Simulation summary

| Formula | Symmetry | System | Method | Remark | Result |
|---|---|---|---|---|---|
| a (001) superlattice of rutile TiO2 and SiO2 | - | 2 and 2 cation planes in turn, stress-free, space group P21 | DFT-PBEsol | not checked against measurements | lowest Γ-point optical phonon frequency (12-atom cell, no LO-TO splitting) 48 1/cm; ω_max(Γ) (optical modes, 12-atom cell, no LO-TO splitting) 856 1/cm |
| SiF3(GeH3) + H2O → SiF3(OH) + GeH4 (in water) | - | undissociated molecules at 1 mol/L in pure water, no explicit solvent | ωB97M-V/SMD//B3LYP-D4 | checked against only a few measurements | free-energy change ΔG from reactants to products at 25 °C -101.2 kJ mol⁻¹; Eel(products) − Eel(reactants) -85.3 kJ mol⁻¹ |
| α-cristobalite SiO2(101) with 4.9 single silanols per nm² | - | etch step (*O)2ZrF2 + H2O(g) → (*O)ZrF2(OH)···*OH (H2O adding across the Zr-O back bond; once the site has reacted with 1 HF; Zr in place of the reacting Si atom; the site also has a dative bond to *OH), 1.63 nm² cell | RPBE//r²SCAN+rVV10 | not checked against measurements | adsorption energy ΔE_ads of the unreacted species (more negative = more strongly bound) -0.40 eV; E_rxn (product minus isolated reactants) 0.29 eV; energy change on forming the product from the separated reactants at the most favourable site identified 0.27 eV |
| bond-breaking attack by aqueous F⁻ on the Si–O bond of the Ga-silicate model cluster Si(OH)3–OGa(OH)2(H2O) | - | 3 further explicit waters, etchant at 1 mol/L, associative path | ωB97M-V/SMD//B3LYP-D4 | this method missed its lab check; a lower path may exist; the metal has fewer neighbors than in many solids, so may react far more easily than its film; the metal may hold too few waters; forms with a further bridge, which can be much lower, were left out | maximum Gibbs energy rise from the reactants or any minimum to a later transition state at 25 °C 68.6 kJ mol⁻¹; log₁₀(k_TST/s⁻¹) per bond (25 °C, [etchant] = 1 M) 0.8 |
| N dangling bond (backed by two Si) near the interface of Si4O5N2 on Si(001) | - | 3.7 Å into the amorphous Si4O5N2 from interface 2 | TASK | one site in one model; shallow levels aren't counted | stable charge q for EV ≤ EF ≤ EC of Si -1 e |
| CoAl | Pm-3m | free-standing 0.73 nm thick (111) film, 9 atomic layers, both faces Al-terminated, 300 K, current along [1-21] | r²SCAN on rescaled PBEsol geometries | not checked against measurements | ballistic electrical conductance per unit width with a rigid -0.2 eV shift of the Fermi level 8.85 G₀/nm; ballistic electrical conductance per unit width with a rigid -0.1 eV shift of the Fermi level 8.20 G₀/nm; ballistic electrical conductance per unit width with a rigid +0.1 eV shift of the Fermi level 6.45 G₀/nm; ballistic electrical conductance per unit width with a rigid +0.2 eV shift of the Fermi level 5.75 G₀/nm |
| two-atom system of uncharged N and In in free space | - | lowest electronic state found, spin-unrestricted | scalar-relativistic r²SCAN | - | number of excess majority-spin electrons at a distance of 1.6 Å 2; number of excess majority-spin electrons at a distance of 1.8 Å 2; number of excess majority-spin electrons at a distance of 2 Å 2 |
| Ir(CH2CHCH2)3* + O* → Ir(CH2CHCH2)2(CH2CCH2)* + OH* on Ir(211) | - | - | harmonic transition-state theory on RPBE//rev-vdW-DF2 | a much lower path may exist | log10 of the forward rate constant in site⁻¹ s⁻¹ at 200 °C and unit coverages -16.7; log10 of the forward rate constant in site⁻¹ s⁻¹ at 300 °C and unit coverages -11.5; log10 of the forward rate constant in site⁻¹ s⁻¹ at 400 °C and unit coverages -7.9; log10 of the backward rate constant in site⁻¹ s⁻¹ at 300 °C and unit coverages -17.0 |
| orthorhombic NiSi | Pnma, orthorhombic | suspended 0.77 nm diameter [100]-oriented nanowire, 20 atoms per repeat, as Ni10Si10, 300 K, current along the wire | PBEsol on rescaled r²SCAN geometries | not checked against measurements; partly reconstructed from the ideal cut | ballistic Landauer conductance 2.50 G₀; conductance per unit cross-section in the ballistic limit 0.419 ×10¹⁵ S/m²; per-area ballistic conductance ratio (G/A)/(G/A)_bulk 0.640; conductivity normalised by its bulk value at the same constant τ 0.190 |
| amorphous InGaZnO4 generated with a cooling rate of 3 K/ps | - | Ga atom (bonded to 4 O; 3.87 Å from the defect) (the higher in coupling of 2 such) at an O vacancy holding one H (charge +1; as H on metal; the missing O was bonded to 2 In and 1 Zn; nearest metals Zn at 1.8 Å, In at 2.1 Å, In at 2.1 Å, Ga at 3.3 Å and Zn at 3.5 Å) | DFT-r2SCAN | such values missed their lab check; a learned potential made the glass | quadrupole interaction constant C_Q of the ⁷¹Ga nucleus -9.7 MHz; ηQ 0.87 |
| aqueous-phase H3PO4 attack on a GeH(GeH3)2–H cluster representing germanium with cleavage of the Ge–H bond | - | 3 further explicit waters, etchant at 1 mol/L, direct path with no adduct | ωB97M-V/SMD//B3LYP-D4 | this method missed its lab check; the change with temperature is unreliable; ωB97M-V's barriers for Ge and SiGe are far above those from measured etch rates | maximum Gibbs energy rise from the reactants or any minimum to a later transition state at 80 °C 161.3 kJ mol⁻¹; log₁₀(k_TST/s⁻¹) per bond (80 °C, [etchant] = 1 M) -11.0; maximum Gibbs energy rise from the reactants or any minimum to a later transition state at 160 °C 176.8 kJ mol⁻¹; log₁₀(k_TST/s⁻¹) per bond (160 °C, [etchant] = 1 M) -8.4 |
| P21/c HfO2 with 9.38% of the cations replaced by Sr, charge-balanced by O vacancies at 4.69% site concentration | - | stress-free, one quasi-random Hf29Sr3O61 cell | DFT-r2SCAN | - | direction-averaged clamped-strain static permittivity 17.7; ε_min^S (static, smallest principal value) 15.3; middle eigenvalue of the static dielectric tensor at fixed strain 18.3; highest principal static k value at fixed strain 19.6 |
| amorphous In-Ga-Zn-O (In:Ga:Zn = 2:1:1) | - | O atom (bonded to 2 In and 1 Ga; 2.69 Å from the defect) at an O vacancy holding two H (charge +2; as one H on metal and a hydroxyl; the missing O was bonded to 2 In and 2 Zn; nearest metals Zn at 1.9 Å, In at 2.2 Å, In at 2.2 Å, Zn at 2.6 Å and Zn at 3.5 Å) | DFT-r2SCAN | not checked against measurements; a learned potential made the glass; without the cell's charged background, about 0.2 eV higher per unit of positive charge; with the core hole its sign may differ | initial-state O 1s core-level binding energy shift relative to the O average in the defect-free film 0.03 eV; initial-state O 1s core-level shift (CLS) from the same atom's binding energy in the pristine structure 0.25 eV |
| rhombohedral MoS2 | - | boron-for-sulfur substitution (B(S)), on the 3a site with 3 Mo neighbours at a mean 2.40 Å, with the pure elements as reservoirs | DFT-HSE06 | not checked against measurements | formation energy for EF in the middle of the band gap 3.26 eV; favoured charge state with the Fermi energy at the middle of the band gap -1 e; formation energy at the VBM for charge state -1 3.93 eV |
| unpassivated monoclinic ZrO2(-111) surface | - | reaction MoO2Cl2 → MoO2Cl* + Cl* (dissociative adsorption), 1.33 nm² cell | ωB97M-V//r²SCAN+rVV10 | not checked against measurements | E_ads of the unreacted molecule (negative = bound) -3.05 eV; energy change on going from the separated reactants to the product -2.98 eV; best-site reaction energy, separated reactants to product (best of the sites found) -3.21 eV |
| Zn substituting for Al at the Σ5 (310)[001] symmetric tilt grain boundary in CsCl-type RuAl | - | 1.18 solute atoms per nm² | DFT-PBEsol | not checked against measurements | E_seg at the most stable site vs. the same site type in bulk RuAl (negative if bound) -0.67 eV |